Computed values

Task: estimate the r²SCAN result for CuMg7O16 (P-1).
Answer: mass per unit volume 3.60 g/cm^3, decomposition energy (negative if stable) 144 meV per atom and cohesive energy 4.22 eV atom⁻¹

Q: What does r²SCAN give for Ni5GeSi (P63cm)?
A: The mass per unit volume is 8.39 g/cm^3, the decomposition energy (negative if stable) is 19 meV per atom, the cohesive energy is 4.88 eV atom⁻¹ and the total DOS at the Fermi energy is 0.53 per eV per atom.

Q: What does r²SCAN give for NdIr3 (R-3m)?
A: The mass per unit volume is 16.47 g/cm^3, the decomposition energy (negative if stable) is 0 meV per atom and the total DOS at the Fermi energy is 0.84 per eV per atom.

Task: estimate the r²SCAN result for In2O6Zn3 (P1).
Answer: mass per unit volume 6.26 g/cm^3, decomposition energy (negative if stable) 42 meV per atom and cohesive energy 4.08 eV atom⁻¹

Q: What does r²SCAN give for Lu2Pd2Sn (P4/mbm)?
A: The mass per unit volume is 10.91 g/cm^3, the decomposition energy (negative if stable) is -8 meV per atom, the cohesive energy is 4.96 eV atom⁻¹ and the total DOS at the Fermi energy is 0.49 per eV per atom.

Task: estimate the r²SCAN result for BiVO4 (Pbcn).
Answer: mass per unit volume 6.74 g/cm^3, decomposition energy (negative if stable) 8 meV per atom and cohesive energy 5.16 eV atom⁻¹
Experiment gives it a density of 6.57 g/cm³ (pucherite, calculated from X-ray cell).

Task: estimate the r²SCAN result for BeK2O2 (P21/c).
Answer: mass per unit volume 2.49 g/cm^3, decomposition energy (negative if stable) 1 meV per atom and cohesive energy 4.24 eV atom⁻¹

Task: estimate the r²SCAN result for Ca3SbN (Pm-3m).
Answer: mass per unit volume 3.74 g/cm^3, decomposition energy (negative if stable) -131 meV per atom and cohesive energy 4.02 eV atom⁻¹

Task: estimate the r2SCAN+rVV10 result for Ca2Rh2Sb (C2/c).
Answer: mass per unit volume 6.26 g/cm^3, decomposition energy (negative if stable) 51 meV per atom, cohesive energy 4.51 eV atom⁻¹ and total DOS at the Fermi energy 0.25 per eV per atom

Q: What does r2SCAN+rVV10 give for YZn2 (Fd-3m)?
A: The mass per unit volume is 6.56 g/cm^3, the decomposition energy (negative if stable) is 66 meV per atom, the cohesive energy is 2.95 eV atom⁻¹ and the total DOS at the Fermi energy is 0.51 per eV per atom.

Task: estimate the r2SCAN+rVV10 result for K2PtTe2 (Immm).
Answer: mass per unit volume 5.53 g/cm^3, decomposition energy (negative if stable) -48 meV per atom and cohesive energy 3.53 eV atom⁻¹

Q: What does optB86b-vdW give for Br2SSc2 (R-3m)?
A: The mass per unit volume is 4.15 g/cm^3, the decomposition energy (negative if stable) is -43 meV per atom and the total DOS at the Fermi energy is 0.40 per eV per atom.

Task: estimate the r²SCAN result for MgO4Te (P2/c).
Answer: mass per unit volume 5.46 g/cm^3, decomposition energy (negative if stable) -54 meV per atom and cohesive energy 4.34 eV atom⁻¹

Task: estimate the r2SCAN0 result for Ba15CaHf16O48 (Cm).
Answer: mass per unit volume 8.27 g/cm^3 and decomposition energy (negative if stable) 11 meV per atom

Task: estimate the r²SCAN result for BaCa2RuO5 (Immm).
Answer: mass per unit volume 5.29 g/cm^3, decomposition energy (negative if stable) 39 meV per atom, cohesive energy 5.51 eV atom⁻¹ and total DOS at the Fermi energy 0.10 per eV per atom

Q: What does r²SCAN give for N2NbSm (Pnma)?
A: The mass per unit volume is 8.56 g/cm^3, the decomposition energy (negative if stable) is -1 meV per atom and the total DOS at the Fermi energy is 0.25 per eV per atom.

Task: estimate the r2SCAN+rVV10 result for La5Bi4Se (Immm).
Answer: mass per unit volume 7.70 g/cm^3, decomposition energy (negative if stable) 12 meV per atom, cohesive energy 4.89 eV atom⁻¹ and total DOS at the Fermi energy 0.30 per eV per atom

Task: estimate the LDA result for B1 AsTh.
Answer: mass per unit volume 9.87 g/cm^3, decomposition energy (negative if stable) -173 meV per atom and total DOS at the Fermi energy 0.66 per eV per atom

Task: estimate the r2SCAN+rVV10 result for LiNbO3-type ZnGeO3 (R3c).
Answer: mass per unit volume 6.57 g/cm^3, decomposition energy (negative if stable) 72 meV per atom and cohesive energy 4.62 eV atom⁻¹

Task: estimate the r²SCAN result for HfTe4 (P4/mcc).
Answer: mass per unit volume 7.07 g/cm^3, decomposition energy (negative if stable) 32 meV per atom, cohesive energy 3.67 eV atom⁻¹ and total DOS at the Fermi energy 0.15 per eV per atom

Task: estimate the r²SCAN result for GdPtIn2 (Cmcm).
Answer: mass per unit volume 10.84 g/cm^3, decomposition energy (negative if stable) 0 meV per atom, cohesive energy 4.48 eV atom⁻¹ and total DOS at the Fermi energy 0.40 per eV per atom

Q: What does r²SCAN give for La2Rh2Zn15 (R-3m)?
A: The mass per unit volume is 7.90 g/cm^3, the decomposition energy (negative if stable) is 26 meV per atom, the cohesive energy is 2.50 eV atom⁻¹ and the total DOS at the Fermi energy is 0.35 per eV per atom.

Task: estimate the r²SCAN result for Sc8ZrN6 (C2/m).
Answer: mass per unit volume 4.21 g/cm^3, decomposition energy (negative if stable) 56 meV per atom, cohesive energy 6.15 eV atom⁻¹ and total DOS at the Fermi energy 0.48 per eV per atom

Task: estimate the r2SCAN+rVV10 result for BeO2Zn (I-42d).
Answer: mass per unit volume 4.96 g/cm^3, decomposition energy (negative if stable) 38 meV per atom and cohesive energy 5.12 eV atom⁻¹